DFT results

DFT (PBE) predicts that h-ZrRuP (space group P-62m) (remark: doubtful: it includes the strain energy of another functional's geometry) has a formation energy of -1.12 eV atom⁻¹. DFT (PBE) predicts that a titanium-for-zirconium substitution in ordered Hf0.5Zr0.5SiS (space group P4mm) (1 out of 4) has a substitution energy E_sub of 0.92 eV.